Calculated properties

Compound; Space group; Case; Method; Remark; Result
monoclinic In6Zn3Hf2La; No. 12; -; PBEsol; -; "D(E) averaged from about 0.4 eV below to about 0.4 eV above EF 0.360 states/eV per atom; GH 46.50 GPa; Hill-averaged Young's modulus 117.3 GPa; highest zone-center phonon frequency of the computed cell 207.9 cm^-1; polycrystalline Poisson's ratio ν (Hill average) 0.261; polycrystalline longitudinal elastic wave velocity vl 3.957 km/s"
Mo2IrRu5Al4; I4/mmm; -; HSE06; -; "D(E) averaged from about 0.4 eV below to about 0.4 eV above EF 0.339 states/eV per atom; MoIr3Al2–MoRu3Al2 mixing energy (P4/mmm endmembers as reference) -22.93 meV/atom"
trigonal Pd9V2Ta; No. 164; -; MVS; -; "D(E) averaged from about 0.4 eV below to about 0.4 eV above EF 0.776 states/eV per atom; spin polarization near the Fermi level 81.00 %; highest spin magnetic moment among all atomic sites 1.949 μB"
Ag2ZnGeTe4; I-42m; -; r2SCAN; -; "D(E) averaged from about 0.4 eV below to about 0.4 eV above EF 0.149 states/eV per atom; highest zone-center phonon frequency of the computed cell 221.2 cm^-1"
orthorhombic Cu2Pt3Pd3; No. 71; -; OFR2; -; "D(E) averaged from about 0.4 eV below to about 0.4 eV above EF 1.220 states/eV per atom; Pt3Cu–Pd3Cu mixing energy (P4/mmm endmembers as reference) -21.60 meV/atom"
monoclinic ordered PtSi0.5Ge1.5; No. 6; -; LDA; -; D(E) averaged from about 0.4 eV below to about 0.4 eV above EF 0.366 states/eV per atom
Sc2Pd2AgAu; Amm2; -; r2SCAN-L; -; D(E) averaged from about 0.4 eV below to about 0.4 eV above EF 0.532 states/eV per atom
tetragonal Al8NiZr2; No. 123; -; LDA; -; D(E) averaged from about 0.4 eV below to about 0.4 eV above EF 0.382 states/eV per atom
LaCu2ZnHg; F222; -; optB88-vdW; -; D(E) averaged from about 0.4 eV below to about 0.4 eV above EF 0.574 states/eV per atom
trigonal Al8N5P3; No. 156; lattice fixed to that of Ga8N5P3; LDA; -; D(E) averaged from about 0.4 eV below to about 0.4 eV above EF 0.046 states/eV per atom
Nb2NiAl3; R-3m; -; PBEsol; -; "D(E) averaged from about 0.4 eV below to about 0.4 eV above EF 0.616 states/eV per atom; highest zone-center phonon frequency of the computed cell 537.9 cm^-1"
Ta2VPd9; P-3m1; -; PBEsol; -; "D(E) averaged from about 0.4 eV below to about 0.4 eV above EF 0.889 states/eV per atom; spin polarization near the Fermi level 44.50 %; GH 93.65 GPa; Hill-averaged Young's modulus 246.3 GPa; highest zone-center phonon frequency of the computed cell 221.3 cm^-1; highest spin magnetic moment among all atomic sites 2.274 μB"
monoclinic Fe2MnS4; No. 12; -; PBEsol; doubtful; D(E) averaged from about 0.4 eV below to about 0.4 eV above EF 0.771 states/eV per atom
trigonal Sn2Ti3S5Se5; No. 156; at 2 GPa; r2SCAN+SOC; -; D(E) averaged from about 0.4 eV below to about 0.4 eV above EF 0.231 states/eV per atom
tetragonal ordered Ba0.5Ca1.5Zn; No. 99; -; PBEsol; -; D(E) averaged from about 0.4 eV below to about 0.4 eV above EF 0.862 states/eV per atom
trigonal Ga3N2As; No. 156; -; r2SCAN-L; -; D(E) averaged from about 0.4 eV below to about 0.4 eV above EF 0.092 states/eV per atom
rhombohedral FeW3; No. 166; -; LDA; -; "D(E) averaged from about 0.4 eV below to about 0.4 eV above EF 0.789 states/eV per atom; highest spin magnetic moment among all atomic sites 1.748 μB"
tetragonal ordered Ba0.5Ca1.5Ag; No. 99; -; HISS; -; D(E) averaged from about 0.4 eV below to about 0.4 eV above EF 0.727 states/eV per atom
orthorhombic AlCdIr2; No. 65; -; PBEsol; -; D(E) averaged from about 0.4 eV below to about 0.4 eV above EF 0.463 states/eV per atom
9R-barium ruthenate; -; ε_[11-20] = -3.6%, uniaxial; LDA; doubtful: the average over energy may be far from the value at the Fermi level itself, and can even change the other way; D(E) averaged from about 0.4 eV below to about 0.4 eV above EF 0.560 states/eV per atom
orthorhombic CoWZrSi2; No. 22; -; AM05; -; "D(E) averaged from about 0.4 eV below to about 0.4 eV above EF 0.891 states/eV per atom; spin polarization near the Fermi level -19.81 %; highest spin magnetic moment among all atomic sites 0.920 μB"
monoclinic Cd2ZnPt6Rh3; No. 12; -; PBEsol; -; "D(E) averaged from about 0.4 eV below to about 0.4 eV above EF 0.796 states/eV per atom; GH 91.02 GPa; Hill-averaged Young's modulus 241.8 GPa; highest zone-center phonon frequency of the computed cell 222.0 cm^-1; RhPt2Zn–RhPt2Cd mixing energy (Cmmm endmembers as reference) 5.553 meV/atom; polycrystalline Poisson's ratio ν (Hill average) 0.328"
tetragonal ordered Ta1.5Nb1.5Ru; No. 107; -; mBEEF; -; "D(E) averaged from about 0.4 eV below to about 0.4 eV above EF 0.595 states/eV per atom; Ta3Ru–Nb3Ru mixing energy (P4/mmm endmembers as reference) 6.869 meV/atom"
orthorhombic Ti3HfZr2O2; No. 44; -; vdW-DF2; -; "D(E) averaged from about 0.4 eV below to about 0.4 eV above EF 0.661 states/eV per atom; ZrTi2O–ZrHf2O mixing energy (Cmmm endmembers as reference) 8.882 meV/atom"